Simulation summary

1. hydroxylated rutile SnO2(110), with 4.7 terminal OH and 4.7 bridging OH per nm², surface O atom (bonded to H and Sn, and to Ga of the adsorbate; level with the adsorbate-free surface's top heavy atom; one of 2 alike) beside the adsorbed product of the step O-H* + O-GaMe2* → (O)2GaMe* + CH4 (earlier: GaMe3 binds at O-H and loses Me as CH4), coverage 0.78 per nm²: HSE06 ΔSCF on r²SCAN+rVV10 geometries (remark: its lab check passed, but had no case like this; the product may have lower forms) binding energy E<sub>b</sub> of the oxygen 1s level with respect to the vacuum level of the surface without adsorbates (calibrated to one measured line) 537.39 eV, oxygen 1s core-electron binding energy shift (ΔCEBE) from the same level in the substrate 1.36 eV
2. SiCl2I adsorbed on Co/Si-terminated CoSi2(110): rev-vdW-DF2 (remark: some starts fell apart, so it may be short-lived) Bader charge on the adsorbate (net) -0.10 e, change in work function due to adsorption of one adsorbate per 1.21 nm² 0.26 eV, wavenumber of the stiffest harmonic adsorbate mode 502 cm-1
3. Ge substituting for Al at the (112)[1-10] symmetric tilt grain boundary in θ-CuAl2, substituting on the most compressed Al site, one solute atom per 0.83 nm²: DFT-r2SCAN (remark: not checked against measurements) E<sub>seg</sub> vs. substitutional solute in bulk CuAl<sub>2</sub> (E<sub>seg</sub> < 0: segregation favored) 0.37 eV
4. bilayer of a-Al<sub>2</sub>O<sub>3</sub> on top of a-In<sub>3</sub>GaZn<sub>2</sub>O<sub>8</sub>, O atom (bonded to 1 H at 0.97 Å and 3 Al at 1.91 to 1.99 Å; bonded to the added H; 4.6 Å into the amorphous Al2O3 from the interface) at an O vacancy with added H and F (charge +2; 1.5 Å into the amorphous Al2O3 from the interface) in a stack: r²SCAN ΔSCF on HSE06 geometries (remark: atoms' shifts narrowly missed their lab check; one small model of the interface; includes a wider rearrangement of the stack) E<sub>B</sub>(O 1s, with defect) − E<sub>B</sub>(O 1s, same atom without defect) 3.44 eV